DFT results

Within PBEsol, a (110) slab of FeFr3F6 (Fm-3m, #225) (10.1 Å thick) is found to have a net magnetic moment μ of 0.50 μB/atom.

A (100) slab of Ni2Pt4Fe3 (C2/m, #12) (3.9 Å thick) was studied in HSE06 (remark: doubtful: the cells may be in different spin or electronic states, so their differences needn't come from the stated change), where its net magnetic moment μ equals 1.59 μB/atom.

A 2D slab of VHf3S4Se4 (Pm, #6) (2 monolayers) was studied in LDA, where its net magnetic moment μ equals 0.09 μB/atom.

Within rVV10, a 2D slab of Pd2FeO6 (P-31m, #162) (1L) is found to have a net magnetic moment μ of 0.22 μB/atom.